Simulation summary

At the HSE06@PBE level, a (010)-oriented surface of lead sulfite (space group No. 11) (10.6 Å film) shows an ionization energy of 6.87 eV. According to HISS+SOC, a (11-20)-oriented surface of Cs4ZnAs2 (space group No. 166) (9.2 Å film) has an ionization energy of 2.77 eV. At the optB86b-vdW level, a sheet of VPO5 (space group P4/nmm) (2 layers) shows an ionization energy of 7.78 eV. At the HISS level, a (11-20)-oriented surface of YAgS2 (space group No. 156) (6.0 Å film) shows an ionization energy of 5.95 eV.